Calculated properties

We ran HSE06 hybrid DFT on Al3 C1 W8 in P422, tetragonal and found that its volume per atom is 14.3 Å³/atom.
We ran r2SCAN meta-GGA on Ba2 Fe1 La1 O6 in Fm-3m, cubic (remark: not the ground state) and found that its volume per atom is 14.8 Å³/atom.
We ran HSE06 hybrid DFT on Bi1 In4 Sb2 Se1 in I-42m, tetragonal (+1% isotropic strain within the (100) plane) and found that its volume per atom is 36.1 Å³/atom.
We ran PET-OMAD-S (machine-learned potential) on Ga1 N3 Sc2 in Pmmm, orthorhombic and found that its volume per atom is 10.6 Å³/atom.